Computed values

monoclinic K2YSbTe4 (P2/m, #10)
functional: HLE17
remark: doubtful
mean electron mass: 0.30 electron masses

orthorhombic W2TaNbC4 (Pmmm, #47), same cell size and shape as Ti2TaNbC4
functional: DFT (PBEsol)
density of states within about 0.2 eV of the Fermi level: 0.401 states/eV per atom

MgCdSe2 (R3m)
functional: GAM
energy of formation: -0.7 eV per atom

wurtzite AlN (P63mc), +1.5% shear strain between [1-100] and [11-20]
functional: r2SCANh
calculated band gap: 5.6 eV
measured: unstrained AlN (P63mc): band gap = 6.28 eV